DFT results

orthorhombic CoO5SrY2 (space group Immm), -1.2% isotropic strain within the (001) plane by PBEsol (remark: doubtful: the k-mesh, or the interpolation on it, may be too coarse) => max. atomic spin moment ms 1.686 μB
Cd2CoBiO6 (space group Cmc21) by PBE+U => max. atomic spin moment ms 2.910 μB